Calculated properties

PBEsol run on CaFeNiSi2 (I-4m2), (100) surface, 5.8 Å film finished: surface energy = 1.86 J/m²
r2SCAN+rVV10 run on ScAuSi (P-6m2), (11-20) surface, 6.3 Å film finished: near-Fermi-level density of states (DOS, window half-width ≈ 0.2 eV) = 0.456 states/eV per atom